We ran HSE06 on the (11-20) surface of TaSn2 [P6222] (3.6 Å film) and found that its theoretical band gap is 0.00 eV.

When a neutral In vacancy in Nb3In [P4/mmm] (32-atom cell) is calculated with PBEsol, the density of states within about 0.4 eV of the Fermi level is 0.694 states/eV per atom.